DFT results

According to r²SCAN+rVV10, rhombohedral As2Cu4K (space group R-3m) has a computed electronic band gap of 0.00 eV.

At the DD-r²SCANH with spin-orbit coupling level, scheelite calcium tungstate shows a computed electronic band gap of 6.98 eV.

According to r²SCAN+rVV10, AuScO2 (space group R-3m) has a computed electronic band gap of 2.18 eV.

At the DFT-r2SCAN level, Ba2HgGe2 (space group Cmmm) shows a computed electronic band gap of 0.00 eV.